Computed values

Q: What does DFT (PBEsol) give for ordered In₀.₂₅Ga₀.₂₅Al₀.₅P (space group R3m) (under biaxial strain of +1.5% in the (101̄0) plane, other dimensions fixed)?
A: The elastic strain energy is 5.560 meV atom⁻¹ and the average in-plane stress (tensile positive) is 2.739 GPa.

Q: What does PET-OMat-S (machine-learned potential) give for MnZn (space group Pm3̄m) (biaxial ε∥ = +2%, (110) plane)?
A: The elastic strain energy is 6.298 meV atom⁻¹ and the average in-plane stress (tensile positive) is 3.509 GPa.

Q: What does DFT (PBE) give for orthorhombic sodium tantalate (space group Pnma) (+1% [001] uniaxial strain)?
A: The elastic strain energy is 0.668 meV atom⁻¹ and the σ (uniaxial, tension positive) is 2.066 GPa.

Task: estimate the PET-MAD-S 1.6 (machine-learned potential) result for ordered Mg₀.₅Zn₀.₅Se₀.₂₅Te₀.₇₅ (space group Pmm2) (under +5.4% shear between [001] and [010]).
Answer: elastic strain energy 6.695 meV atom⁻¹ and shear component of the stress tensor 1.326 GPa

Task: estimate the rigid-ion Morse (force field) result for ordered Sn₀.₅Si₀.₅O₂ (space group I4₁md) (biaxial ε∥ = +1.2%, (001) plane).
Answer: elastic strain energy 3.550 meV atom⁻¹ and average in-plane stress (tensile positive) 4.457 GPa

Q: What does r2SCAN meta-GGA give for Li₂CuSb (space group F4̄3m) (biaxial ε∥ = +2%, (001) plane)?
A: The elastic strain energy is 2.794 meV atom⁻¹ and the average in-plane stress (tensile positive) is 1.463 GPa.

Q: What does PET-OMAD-S (machine-learned potential) give for MgCdHg₃ZnTe₆ (space group P1) (+3.6% [010] uniaxial strain)?
A: The elastic strain energy is 4.961 meV atom⁻¹ and the σ (uniaxial, tension positive) is 1.373 GPa.

Q: What does DFT (PBEsol) give for In₂GaP₃ (space group I4̄m2) (biaxial ε∥ = -2%, (001) plane)?
A: The elastic strain energy is 6.345 meV atom⁻¹ and the average in-plane stress (tensile positive) is -2.167 GPa.

Q: What does DFT (PBE) give for hafnium germanate (space group Cmmm) (biaxial ε∥ = -3%, (001) plane)?
A: The elastic strain energy is 23.59 meV atom⁻¹ and the average in-plane stress (tensile positive) is -11.48 GPa.

Task: estimate the PET-OMat-S (machine-learned potential) result for ordered In₀.₇₅Ga₀.₂₅Te₀.₈₇₅S₀.₁₂₅ (space group Amm2) (+2% [100] uniaxial strain).
Answer: elastic strain energy 1.761 meV atom⁻¹ and σ (uniaxial, tension positive) 0.889 GPa

Q: What does PET-OMAD-S (machine-learned potential) give for AgCu2Ge (space group Pm) (-4.5% uniaxial strain along [010], other dimensions held)?
A: The elastic strain energy is 17.16 meV atom⁻¹ and the σ (uniaxial, tension positive) is -9.505 GPa.

Task: estimate the DFT (PBE) result for ordered Ge₀.₃₇₅Si₀.₆₂₅ (space group Amm2) (biaxial ε∥ = +2%, (100) plane).
Answer: elastic strain energy 9.492 meV atom⁻¹ and average in-plane stress (tensile positive) 3.417 GPa

Q: What does MACE-MPA-0 (machine-learned potential) give for gamma-tungsten trioxide (under biaxial strain of +2.4% in the (100) plane, other dimensions fixed) (remark: doubtful)?
A: The elastic strain energy is 11.68 meV atom⁻¹ and the average in-plane stress (tensile positive) is 5.715 GPa.

Q: What does PET-OMat-S (machine-learned potential) give for VNbCN (space group P3m1) (under biaxial strain of +3% in the (0001) plane, other dimensions fixed)?
A: The elastic strain energy is 35.21 meV atom⁻¹ and the average in-plane stress (tensile positive) is 17.55 GPa.

Q: What does DFT (PBE) give for Mg₃GaAlO₆ (space group R3m) (+1% [0001] uniaxial strain)?
A: The elastic strain energy is 0.711 meV atom⁻¹ and the σ (uniaxial, tension positive) is 2.038 GPa.

Task: estimate the rigid-ion Morse (force field) result for Mg₄Zn₃O₇ (space group R3̄m) (+2.25% [0001] uniaxial strain).
Answer: elastic strain energy 4.122 meV atom⁻¹ and σ (uniaxial, tension positive) 6.362 GPa